DFT results

According to scalar-relativistic r²SCAN, the isolated neutral F–Ta diatomic system (lowest-energy spin-unrestricted solution found) has a ⟨S**2⟩ at r = 0.2 Å of 0.00, a ⟨S**2⟩ at r = 0.25 Å of 0.00, a ⟨S**2⟩ at r = 0.3 Å of 0.00, a ⟨S**2⟩ at r = 0.35 Å of 0.00, a ⟨S**2⟩ at r = 0.4 Å of 0.00 and a ⟨S**2⟩ at r = 0.45 Å of 0.00.